First-principles data

formula; space group; case; lab value; method; remark; result
Sr7H12Cl2; P-6; -; -; r2SCAN; -; "Frohlich coupling strength for holes 5.13; mean polar LO phonon energy 87 meV"
NiB2S4O16; C2/c; -; -; r²SCAN+U; -; "maximum phonon frequency 1419 1/cm; highest Γ-point LO phonon wavenumber 1416 1/cm; centroid of the phonon DOS 586 1/cm; Debye temperature from the mean phonon frequency 1124 K; largest phonon band gap 120 1/cm; ZPVE 108.9 meV atom⁻¹"
D022 titanium trialuminide; -; -; TiAl3 (I4/mmm): resistivity 20 μΩ cm (film, approximate value); r2SCAN; -; intrinsic resistivity at 300 K 9.6 μΩ·cm
rock salt strontium polonide; -; -; -; HSE06+SOC; -; undoped conductivity σ divided by scattering time τ at 900 K 0.0016 ×10¹⁸ per Ω m s
BaMnBiF; P4/nmm; -; -; r²SCAN+rVV10; -; "vibrational Helmholtz free energy at 50 K 24 meV atom⁻¹; vibrational Helmholtz free energy at 100 K 18 meV atom⁻¹; vibrational Helmholtz free energy at 200 K -7 meV atom⁻¹; vibrational Helmholtz free energy at 298 K -43 meV atom⁻¹; vibrational Helmholtz free energy at 600 K -197 meV atom⁻¹; vibrational Helmholtz free energy at 1000 K -461 meV atom⁻¹"
Hg2CdO2(SO4); #2; holes; -; r²SCAN+SOC; -; "peak τ-scaled power factor σS²/τ at 300 K 6.3 ×10¹⁰ W/(m K² s); peak τ-scaled power factor σS²/τ at 600 K 13 ×10¹⁰ W/(m K² s); peak τ-scaled power factor σS²/τ at 900 K 15 ×10¹⁰ W/(m K² s)"
Na2Sb2(C2O4)F6; #15; electrons; -; HSE06+SOC; The electrons are so heavy that they may hop rather than move in bands, which the calculation assumes; "thermopower at 900 K for a doping level of 1e+18 cm⁻³ -784 μV/K; thermopower at 900 K for a doping level of 1e+19 cm⁻³ -585 μV/K; thermopower at 900 K for a doping level of 1e+20 cm⁻³ -386 μV/K; thermopower at 900 K for a doping level of 1e+21 cm⁻³ -183 μV/K"
Li2CdSnS4; Pmn21; at 300 K; -; r2SCAN; -; "frequency ω at which the normalized cumulative κL reaches 50% 35 1/cm; frequency ω at which the normalized cumulative κL reaches 90% 97 1/cm"
orthorhombic holmium aluminate; -; at 600 K; -; r2SCAN; -; "cubic-to-harmonic force ratio in percent at classical thermal displacements 17; four-phonon percentage of the total scattering rate of heat-carrying phonons 9; percent of lattice heat conduction due to interband phonon tunneling 16"
BaCaMgBi2; #36; electrons; -; HSE06+SOC; -; "peak τ-scaled power factor σS²/τ at 300 K 3.5 ×10¹⁰ W/(m K² s); peak τ-scaled power factor σS²/τ at 600 K 10 ×10¹⁰ W/(m K² s); peak τ-scaled power factor σS²/τ at 900 K 20 ×10¹⁰ W/(m K² s)"
post-titanite CaGe2O5; -; at 600 K; -; r2SCAN; -; "cubic-to-harmonic force ratio in percent at classical thermal displacements 18; four-phonon percentage of the total scattering rate of heat-carrying phonons 6; percent of lattice heat conduction due to interband phonon tunneling 17"
Eu2(CN2)Cl2; #12; -; -; r2SCAN; -; ΔEf -1.76 eV/atom